Computed values

We ran r²SCAN on the H–C complex (H_i–C_O) in α-quartz silicon(IV) oxide (charge -1, atom: Si with 3 O at 1.65 to 1.66 Å and 1 C at 1.73 Å, 1.7 Å from the defect) and found that its Si Bader charge q (ground state) is 3.09 e and its defect-induced change in the Bader charge on silicon is -0.14 e.

When a surface Si atom (bonded to 3 Si, and to Al of the adsorbate; 0.1 Å below the adsorbate-free surface's top heavy atom; one of 2 alike) beside reacted AlHMe2 (split into CH4Al (on Si) and CH3 (on Si)) on unpassivated silicon (100) in the p(2×2) tilted-dimer structure (coverage 0.85 per nm²) is calculated with r²SCAN on r²SCAN+rVV10 geometries (remark: other products may be lower), the ground-state QTAIM charge of Si is -0.28 e, the final-state Bader charge of Si, including the core-hole charge is -1.36 e and the range of initial-state Si 2p3/2 core-level shifts among like atoms (max − min) is 0.10 eV.